* α-cristobalite SiO2(101) with 4.9 single silanols per nm², band of the O-H stretch of OH bonded to Hf and Si (one mode per cell) at the reacting site before the step Hf-O-H* + HfCl4 → Hf-O-HfCl3* + HCl (earlier: HfCl4 binds at O-H and loses Cl as HCl, then H2O replaces the grafted group's Cl with OH, releasing HCl (three times)), 1.6 nm² cell: PBEsol (remark: not checked against measurements; rough, from few k-points) sum of the two in-plane components of the infrared intensity per cell 170 km/mol
* the reaction cyclo[CH(SiH2)CHCHCHCH]* → (Cp)* + SiH2* on Si-terminated C54-TiSi2(111): harmonic transition-state theory on rev-vdW-DF2 (remark: this method missed its lab check on barriers; the surface itself rearranges) log10 of the reverse rate constant in s⁻¹ at 300 °C, per site at unit coverages 7.0
* the reaction MoH2(EtCp)2(g) + 14 H2O2(g) → Mo(s) + 14 CO2(g) + 24 H2(g): CCSD(T) with measured sublimation enthalpies enthalpy change of the reaction at 298 K -38.62 eV
* amorphous indium-zinc oxide (1:5 In:Zn), Zn atom (neighbours O at 1.91, 1.96, 2.02 and 2.18 Å; H at 1.74 Å; nearest metal Zn at 2.65 Å; 1.74 Å from the defect) at interstitial H (charge 0; as H on metal; nearest metals Zn at 1.7 Å, Zn at 2.2 Å, Zn at 2.6 Å, In at 2.6 Å and Zn at 2.6 Å): HSE06 on r²SCAN geometries (remark: a learned potential made the glass; the isotropic part lacks core polarization; this form is never the stable one in HSE06) isotropic part of the ⁶⁷Zn hyperfine interaction 5.4 MHz, ⁶⁷Zn HFC tensor principal value of least magnitude -1.0 MHz, ⁶⁷Zn hyperfine principal value (intermediate in magnitude) -4.9 MHz, largest-magnitude principal component of the zinc-67 hyperfine interaction 22.0 MHz
* amorphous indium-zinc oxide (1:1 In:Zn), O atom (bonded to 1 In and 3 Zn; 3.20 Å from the defect) at an O vacancy (charge 0; the missing O was bonded to 2 In and 3 Zn; nearest metals Zn at 1.7 Å, In at 2.0 Å, Zn at 2.2 Å, Zn at 2.6 Å and In at 2.6 Å): HSE06 on r²SCAN geometries (remark: such values missed their lab check; a learned potential made the glass) ¹⁷O NMR quadrupolar coupling parameter C_Q -1.85 MHz
* one H substituting for O in amorphous In-Ga-Zn oxide (In:Ga:Zn = 2:1:3), total charge 0, r(H–Zn)₁ = 1.62 Å, r(H–Zn)₂ = 1.71 Å, r(H···O) = 2.58 Å to the nearest O: r2SCAN (remark: a learned potential made the glass) q$_{Bader}$(H) -0.42 e
* rutile SnO$_2$ (space group P4$_2$/mnm), In$_\text{i}$, most stable configuration on the diffusion path: r2SCAN (remark: a rival form or path lies close; not checked against measurements) minimum eigenvalue of the elastic dipole tensor P(q = +3), electron chemical potential at the VBM (positive for a defect that expands the host) 12.8 eV, middle eigenvalue of the elastic dipole tensor, charge state +3, E$_F$ at the valence band maximum (positive for lattice expansion) 19.7 eV, highest principal component of the elastic dipole tensor, P$_{max}$ (charge state +3, Fermi level at the valence band maximum, positive for expansion of the host) 28.1 eV
* clean (10$\bar{1}$0) surface of GaN, reaction AlCl3(g) → AlCl2* + Cl* (dissociative adsorption; AlCl2 goes to the N atom and Cl to the Ga atom) at two top atoms that surface each other across a trough (bare Ga and bare N), 1.32 nm² simulation cell: transition-state theory on rev-vdW-DF2//r²SCAN+rVV10 (remark: r2SCAN+rVV10 missed its lab check on barriers) log k (base 10, s⁻¹) referenced to the adsorbed state, T = 700 °C 11.0, log k (base 10, s⁻¹) referenced to the adsorbed state, T = 900 °C 11.2, log k (base 10, s⁻¹) referenced to the adsorbed state, T = 1100 °C 11.4
* the gas-phase dissociative ionization e⁻ + TiF2(OH)2 → TiF2(OH)⁺ + OH + 2 e⁻: ωB97M-V//ωB97X-D3(BJ) (remark: not checked against measurements) thermochemical onset at 0 K 13.11 eV
* m-HfO$_2$, Ar$_\text{i}$, most stable configuration on the diffusion path: r2SCAN (remark: not checked against measurements) P$_{min}$ (q = 0), lowest principal value of the elastic dipole tensor P$_{ij}$ (P > 0 for expansion) 12.3 eV, intermediate eigenvalue of the elastic dipole tensor in charge state 0 (positive for lattice expansion) 16.5 eV, highest principal component of the elastic dipole tensor, P$_{max}$ (charge state 0, positive for expansion of the host) 18.2 eV
* alpha-quartz GeO2 (space group P3121), N on O's site, charge -1, atom: O with 2 Ge at 1.73 to 1.80 Å, 3.0 Å from the defect: r2SCAN O Bader charge q (ground state) -1.27 e, Bader charge difference Δq of O (defective minus pristine crystal) -0.01 e
* gas-phase dissociative ionization e⁻ + GaMe(OEt) → Ga(OEt)⁺ + CH3 + 2 e⁻: PBE0-D3(BJ)//ωB97X-D3(BJ) (remark: not checked against measurements) thermochemical onset at 0 K 9.64 eV
* CH$_3$N(CH$_3$)CH$_2$C(CH$_3$)O* + O* -> CH$_3$N(CH$_3$)CH$_2$C(CH$_2$)O* + OH* on Cu (111): harmonic transition-state theory on rev-vdW-DF2 (remark: this method missed its lab check on barriers) log10 of the reverse rate constant in s⁻¹ at 300 °C, per site at unit coverages 8.9
* Si(111) with adsorbed H covering the rest of the surface, band of the antisymmetric Si-H stretch of SiH3 bonded to Si (2 modes per cell) at the reacting site after the step SiH4(g) → SiH3* + H* (at two neighbouring top atoms (bare Si and bare Si)), slab model with a cell area of 1.2 nm²: PBEsol (remark: the product may have lower forms) mean harmonic wavenumber weighted by IR intensity 2149 cm⁻¹
* [Hf(C$_2$H$_4$NO$_2$)(OH)$_3$(H$_2$O)$_2$](aq), distorted pentagonal bipyramidal, singlet, ligand bound by 1 O on N and 1 carbonyl O, protonated at amide N; ligand, in any protonation state: acetohydroxamate: ωB97M-V/SMD//B3LYP-D4 with no outer waters highest occupied MO energy -8.944 eV, E(LUMO) (may correspond to a diffuse state) 0.669 eV, continuum solvation free energy ΔG$_{solv}$ -186.2 kJ/mol, electric dipole moment (μ) 15.56 D
* the reaction SiHBr* → SiH* + Br* on W(110): r²SCAN+rVV10//rev-vdW-DF2 (remark: not checked against measurements) reaction energy at infinite separation of the adsorbed species -1.13 eV